Simulation summary

1. InGaAs₂(110) covered by scandium monogermanide: r2SCAN with HSE06 band edges (remark: this method failed its lab check) electron barrier -0.18 eV, hole barrier 0.70 eV